formula  symmetry  case  functional  result
LiAgSb  F4̄3m  spin-orbit: if heavy  Eliashberg theory (on r2SCAN's linear response, with PBEsol's spin-orbit correction)  r2SCAN superconducting coherence length in the clean limit, including any spin-orbit correction 2167 nm; λ_ep⟨(ħω)²⟩ in r²SCAN, including any correction for spin–orbit coupling 110 meV²
KPtSi₂P  I4mm  spin-orbit: if heavy  Eliashberg theory (on r2SCAN's linear response, with PBEsol's spin-orbit correction)  r2SCAN superconducting coherence length in the clean limit, including any spin-orbit correction 50 nm; r2SCAN pairing gap variation over the Fermi surface, with spin-orbit correction if any 30 %; λ_ep⟨(ħω)²⟩ in r²SCAN, including any correction for spin–orbit coupling 423 meV²
HfZr₂N₃  P3̄m1  spin-orbit: if heavy  Eliashberg theory (on r2SCAN's linear response, with PBEsol's spin-orbit correction)  r2SCAN superconducting coherence length in the clean limit, including any spin-orbit correction 51 nm; r2SCAN pairing gap variation over the Fermi surface, with spin-orbit correction if any 44 %; λ_ep⟨(ħω)²⟩ in r²SCAN, including any correction for spin–orbit coupling 1199 meV²
Ti4TaN5  R3m  -  Eliashberg theory (on r2SCAN's linear response, with PBEsol's spin-orbit correction)  r2SCAN superconducting coherence length in the clean limit, including any spin-orbit correction 76 nm; λ_ep⟨(ħω)²⟩ in r²SCAN, including any correction for spin–orbit coupling 1029 meV²; logarithmic average phonon frequency ω_log in r2SCAN, including any spin-orbit correction 34.9 meV
Hf₂CN  I4₁/amd  spin-orbit: if heavy  Eliashberg theory (on r2SCAN's linear response, with PBEsol's spin-orbit correction)  r2SCAN superconducting coherence length in the clean limit, including any spin-orbit correction 1279 nm; λ_ep⟨(ħω)²⟩ in r²SCAN, including any correction for spin–orbit coupling 945 meV²
Mo2Re  P-3m1  spin-orbit: if heavy  Eliashberg theory (on r2SCAN's linear response, with PBEsol's spin-orbit correction)  r2SCAN superconducting coherence length in the clean limit, including any spin-orbit correction 32 nm; r2SCAN pairing gap variation over the Fermi surface, with spin-orbit correction if any 36 %; λ_ep⟨(ħω)²⟩ in r²SCAN, including any correction for spin–orbit coupling 391 meV²
Hf₃H₈  R3̄m  spin-orbit: if heavy  Eliashberg theory (on r2SCAN's linear response, with PBEsol's spin-orbit correction)  r2SCAN superconducting coherence length in the clean limit, including any spin-orbit correction 456 nm; r2SCAN pairing gap variation over the Fermi surface, with spin-orbit correction if any 105 %; λ_ep⟨(ħω)²⟩ in r²SCAN, including any correction for spin–orbit coupling 1683 meV²
stumpflite (PtSb)  -  spin-orbit: if heavy  Eliashberg theory (on r2SCAN's linear response, with PBEsol's spin-orbit correction)  r2SCAN superconducting coherence length in the clean limit, including any spin-orbit correction 313 nm; r2SCAN pairing gap variation over the Fermi surface, with spin-orbit correction if any 78 %; λ_ep⟨(ħω)²⟩ in r²SCAN, including any correction for spin–orbit coupling 70 meV²
Ta3Nb3Sn2  R32  spin-orbit: if heavy  Eliashberg theory (on r2SCAN's linear response, with PBEsol's spin-orbit correction)  r2SCAN superconducting coherence length in the clean limit, including any spin-orbit correction 3 nm; r2SCAN pairing gap variation over the Fermi surface, with spin-orbit correction if any 25 %; λ_ep⟨(ħω)²⟩ in r²SCAN, including any correction for spin–orbit coupling 437 meV²
W₂B₃  R3̄m  spin-orbit: if heavy  Eliashberg theory (on r2SCAN's linear response, with PBEsol's spin-orbit correction)  r2SCAN superconducting coherence length in the clean limit, including any spin-orbit correction 163 nm; r2SCAN pairing gap variation over the Fermi surface, with spin-orbit correction if any 53 %; λ_ep⟨(ħω)²⟩ in r²SCAN, including any correction for spin–orbit coupling 1057 meV²
PdPtTe2  P-3m1  spin-orbit: if heavy  Eliashberg theory (on r2SCAN's linear response, with PBEsol's spin-orbit correction)  r2SCAN superconducting coherence length in the clean limit, including any spin-orbit correction 149 nm; r2SCAN pairing gap variation over the Fermi surface, with spin-orbit correction if any 34 %; λ_ep⟨(ħω)²⟩ in r²SCAN, including any correction for spin–orbit coupling 76 meV²
HfNbV₃Mo  R3m  spin-orbit: if heavy  Eliashberg theory (on r2SCAN's linear response, with PBEsol's spin-orbit correction)  r2SCAN superconducting coherence length in the clean limit, including any spin-orbit correction 24 nm; r2SCAN pairing gap variation over the Fermi surface, with spin-orbit correction if any 42 %; λ_ep⟨(ħω)²⟩ in r²SCAN, including any correction for spin–orbit coupling 376 meV²